At the DFT-HSE06 level, the neutral Sc vacancy (V_Sc) (site 2 of 2) in MgSc2TaN4 in P2/m (32-atom cell, μi = μi(pure element)) (remark: doubtful: it includes the strain energy of another functional's geometry) shows a defect formation energy of 5.2 eV. According to r2SCAN+rVV10, Ag substituting for Pd in Na2PdH4 in I4/mmm (1 in 4) has a substitution energy of 2.5 eV. According to DFT-PBEsol, the (11-20) face of CdInSbSe in R3m (slab thickness = 9.0 Å) has an electron affinity of 4.0 eV. At the DFT-PBEsol level, Nb at the Se position (Nb_Se) in Gd5Se2O10Br3 in C2/m (1 of 4 replaced) shows a net spin moment of the cell of 69 μB and a largest spin moment on one atom of 6.858 μB. According to PET-OMAD-S (machine-learned potential), Al3GaP2Sb2 in Pm has a longitudinal speed of sound in a polycrystal of 5.185 km/s, a transverse speed of sound in a polycrystal of 2.858 km/s and an elastic Debye temperature of 327.6 K. At the DFT (LDA) level, Pd at the Si position (Pd_Si) in SiS2 (silicon disulfide) in P2_1/c (1 of 12 replaced) (remark: doubtful: it includes the strain energy of another functional's geometry) shows a substitution energy of 3.0 eV. At the DFT-HSE06 level, the (10-10) face of Mg4Au3As in R-3m (slab thickness = 6.7 Å) (remark: doubtful) shows a density of states within about 0.2 eV of the Fermi level of 0.228 states/eV per atom. According to DFT-r2SCAN, the (100) surface of CaNi4Sb2 in P42/mnm (11.3 Å film) has a mean distance to the nearest neighbour of 2.502 Å, a distance between the film's outermost nuclei of 11.33 Å and a shortest distance between two atoms of 2.297 Å. At the HISS+SOC level, the (10-10) surface of KRhSe2 in P-3m1 (16.5 Å film) shows an ionization potential of 4.0 eV. At the DFT-PBEsol level, MnAuO3 in P2_1/m (remark: not the ground state) shows a shear modulus (Hill average) of 39.81 GPa, a Young's modulus (Hill average) of 103.9 GPa, a largest spin moment on one atom of 3.145 μB, a Poisson's ratio (Hill average) of 0.304, a longitudinal speed of sound in a polycrystal of 4.256 km/s and a transverse speed of sound in a polycrystal of 2.257 km/s. According to DFT-PBEsol, the (110) surface of Rb3TaSe2Po2 in Fmm2 (21.2 Å film) has an ionization potential of 4.8 eV. At the DFT-PBEsol level, a neutral Nb-on-W antisite (Nb_W) (next to 4 Mo, 2 Nb and 2 W) in Nb3W3Mo2 in Immm (32-atom cell, μi = μi(pure element)) shows a defect formation energy of 0.0 eV. According to DFT-r2SCAN, the (001) face of Rb2TlBr3 in Immm (slab thickness = 21.5 Å) has an ionization potential of 5.0 eV. At the DFT-r2SCAN level, Zr3TiNb2Sn2Pb in Amm2 shows an energy of formation of -0.3 eV per atom. At the WC level, the (110) face of YbGa in Pm-3m (slab thickness = 5.0 Å) shows a calculated band gap of 0.0 eV. At the DFT-r2SCAN level, a neutral Sn-on-Ag antisite (Sn_Ag) (next to 10 Ag and 2 Sn) in Ag7Sn in Fm-3m (32-atom supercell, Sn-rich conditions) shows a defect formation energy of 0.6 eV. At the DFT-PBEsol level, the (010) face of TiNbMoCo in Imm2 (slab thickness = 4.3 Å) shows a density of states within about 0.2 eV of the Fermi level of 1.449 states/eV per atom. According to BEEF-vdW, Se at the O position (Se_O) (next to 4 Ta) in Mg3Ta6O11 in P-3m1 (1 of 22 replaced) has a calculated gap between filled and empty levels of 0.015 eV. At the DFT-PBEsol level, the (101) surface of La2Hf2O5Se2 in I4/mmm (4.0 Å film) shows an electron affinity of 2.5 eV. According to r2SCAN+SOC, Au at the Zr position (Au_Zr) (6-fold site) in Zr3AlC2 MAX phase (1 of 24 replaced) (remark: doubtful: it includes the strain energy of another functional's geometry) has a substitution energy of 6.7 eV. At the DFT-HSE06 level, Ba at the La position (Ba_La) (14-fold site) in La5AgPb3 in P6_3/mcm (1 of 20 replaced) shows a density of states within about 0.4 eV of the Fermi level of 0.701 states/eV per atom. When undoped ZnSe (wurtzite, P63mc) is measured, the band gap is 2.8 eV (300 K, direct). At the rev-vdW-DF2 level, Ag at the Zn position (Ag_Zn) in wurtzite zinc(II) selenide (1 of 18 replaced) shows a calculated widest gap near the Fermi level of 1.029 eV and a calculated gap between filled and empty levels of 0.000 eV. According to r2SCAN+SOC, the neutral Pt vacancy (V_Pt) (site 2 of 5) in Pt7Ag5 in Pmm2 (36-atom supercell, Pt-rich conditions) (remark: doubtful: it includes the strain energy of another functional's geometry) has a defect formation energy of 0.9 eV. At the DFT-r2SCAN level, ZrNbV4Ir2 in Pm shows a volume of 15 Å³ per atom. According to DFT-HSE06, the (100) face of Pd8AuZn2 in C2/m (slab thickness = 13.1 Å) has a work function of 4.7 eV. At the DFT-PBEsol level, vanadium at the Ti position (site 1 of 2) in TiAl3 (titanium trialuminide) in I4/mmm (12.5% V doping) shows a density of states within about 0.4 eV of the Fermi level of 0.403 states/eV per atom. At the DFT-r2SCAN level, P at the C position (P_C) (next to 3 Hf and 3 W) in Hf2WTiC4 in R3m (1 of 16 replaced) shows a density of states within about 0.4 eV of the Fermi level of 0.177 states/eV per atom. According to revTPSS, Rb2Au6SnSi in R3m (remark: doubtful: it includes the strain energy of another functional's geometry) has an energy of mixing from RbAu3Si and RbAu3Sn in the R3m structure of -6.801 meV/atom. According to DFT-r2SCAN, Cr substituting for V in VPt3 in Pm-3m (1 in 8) has a lattice constant a of 3.898 Å, a mean distance from the doped site to its 12 nearest neighbours of 2.772 Å and a change in volume per atom of -0.080 %. According to DFT-r2SCAN, the (11-20) surface of InGa2BAs4 in R3m (7.8 Å film) has an ionization potential of 5.1 eV. According to r2SCAN+rVV10, Au at the Ru position (Au_Ru) in TiRuNiAl in Pmmm (1 of 8 replaced) has a density of states within about 0.4 eV of the Fermi level of 0.671 states/eV per atom. At the r2SCAN+rVV10 level, S substituting for Cl in Rb2AgCoCl6 in Fm-3m (1 in 24) (remark: doubtful: the run may have ended in a false, metastable or unconverged electronic or spin state) shows a net spin moment of the cell of 9.002 μB and a largest spin moment on one atom of 2.260 μB.